Computed values

Calculations on Lu3MgO (Pm-3m) with HISS yield a density of states within about 0.2 eV of the Fermi energy of 0.466 states/eV per atom.
With DFT (r2SCAN), we obtain for PbSi7 (Cmm2) a ΔH_f of 0.24 eV per atom.
Calculations on CuO8Te2Y (P-1) with DFT (PBEsol) yield a density of states within about 0.4 eV of the Fermi energy of 0.229 states/eV per atom, a G_H of 39.93 GPa, a VRH-averaged elastic modulus E of 102.6 GPa, a polycrystalline Poisson's ratio ν (Hill average) of 0.285, a v_L (polycrystal) of 4.695 km/s and a shear sound speed (polycrystalline) of 2.574 km/s.
Calculations on Al2As3B2P (Pm) with hybrid DFT (HSE06) yield a ⟨d_NN⟩ for P of 2.044 Å and a ⟨d_NN⟩ for As of 2.104 Å.